monoclinic hafnia, Ba$_\text{Hf}$-N$_\text{O}$, most stable configuration of each charge state
functional: HSE
remark: the supercell may bias an open shell's anisotropy; not checked against measurements
change in defect formation energy at -1.5% volumetric strain under hydrostatic deformation, charge state +2, Fermi level at the VBM: 286 meV
change in defect formation energy at +1.5% volumetric strain under hydrostatic deformation, charge state +2, Fermi level at the VBM: -308 meV
formation energy at -2% (001) biaxial strain relative to the unstrained crystal, charge state +2, Fermi level at the valence band maximum: 487 meV
formation energy at +2% (001) biaxial strain relative to the unstrained crystal, charge state +2, Fermi level at the valence band maximum: -685 meV
change in defect formation energy at -1% strain under uniaxial stress along [100], charge state +2, Fermi level at the VBM: 56 meV
change in defect formation energy at +1% strain under uniaxial stress along [100], charge state +2, Fermi level at the VBM: -73 meV